1. AlAsGaN (space group Pmm2, No. 25): PBE+D3 density of states within about 0.4 eV of the Fermi level 0.154 states/eV per atom
2. AsLaRh (space group I4<sub>1</sub>md, No. 109): vdW-DF2 density of states within about 0.4 eV of the Fermi level 0.637 states/eV per atom
3. PbSi2Ge3 (space group Imm2): LDA density of states within about 0.4 eV of the Fermi level 0.062 states/eV per atom, shear modulus (Hill average) 48.31 GPa, Young's modulus (Hill average) 117.9 GPa, highest zone-centre vibration of the computed cell 402.4 cm⁻¹, Poisson's ratio (Hill average) 0.220, longitudinal speed of sound in a polycrystal 4.823 km/s
4. CoNiY (space group Imma, No. 74): PBEsol density of states within about 0.4 eV of the Fermi level 0.969 states/eV per atom, spin polarisation near the Fermi level -33.65 %, largest spin moment on one atom 0.879 μB
5. CoMnSi (space group P6<sub>3</sub>/mmc, No. 194): RPBE density of states within about 0.4 eV of the Fermi level 0.764 states/eV per atom, spin polarisation near the Fermi level -17.59 %, largest spin moment on one atom 2.109 μB; vs expt.: CoMnSi (TiNiSi type, Pnma): ordered moment 3 μB (for Mn, approximate)
6. NbMoSe2S2 (space group P-6m2), 2 + 2 superlattice: LDA (remark: doubtful) density of states within about 0.4 eV of the Fermi level 0.419 states/eV per atom
7. ordered Zr<sub>0.5</sub>Ti<sub>0.5</sub>N (space group P4/nmm, No. 129), m/n superlattice, m = 2, n = 2: vdW-DF-cx density of states within about 0.4 eV of the Fermi level 0.393 states/eV per atom
8. CoMnY (space group Imma, No. 74): RPBE density of states within about 0.4 eV of the Fermi level 1.041 states/eV per atom, spin polarisation near the Fermi level -9.35 %, largest spin moment on one atom 2.368 μB